Computed values

According to HSE, Pt$_3$Ru$_6$NbTa$_2$ (C2/m) (external pressure of 2 GPa) has a theoretical band gap of 0.00 eV.